DFT results

short-circuited TiN(111)/Hf0.5Zr0.5O2(001)/TiN(111) capacitor with a polar Pca2_1 film and Ti-terminated electrodes, 8 cation planes thick, ordered alloy, rock-salt TiN strained to fit the film, abrupt single-domain model, polarization counted from cubic fluorite, with Mo in place of the metal of the electrode's first plane at its top interface, polarized toward the top interface, at the interface that the polarization points away from by r2SCAN+rVV10 (remark: not checked against measurements) => number of contacts from film O to electrode Ti, normalized by interface area 22.7 per nm², shortest O(film)–Ti(electrode) distance 2.07 Å, average contact length d_avg from oxygen in the film to titanium in the electrode 2.15 Å, number of contacts from film Zr to electrode Ti, normalized by interface area 12.6 per nm², shortest Zr(film)–Ti(electrode) distance 2.94 Å, average contact length d_avg from zirconium in the film to titanium in the electrode 3.44 Å